P21/c-phase HfO2 doped with tungsten (12.5% of cation sites), charge-balanced by cation vacancies (6.25% of cation sites), stress-free, one quasi-random Hf26W4O64 cell by LDA (remark: not checked against measurements) → mean optical permittivity 5.21
monoclinic P21/c Hf0.5Zr0.5O2 doped with 9.38% Ge on the cation sites, stress-free, one quasi-random Zr15Hf14Ge3O64 cell by r2SCAN+rVV10 (remark: not checked against measurements) → mean optical permittivity 4.67